Simulation summary

FePt4Ni3 (I4/mmm, tetragonal), (100)-oriented surface, thickness t = 3.8 Å by DFT (r2SCAN) -> magnetization M 1.01 μB per atom
Mo5RuAgAl (Pmm2, orthorhombic), Sn substituting for Al, 1 of 4 replaced by r2SCAN+rVV10 -> ΔE_sub 1.16 eV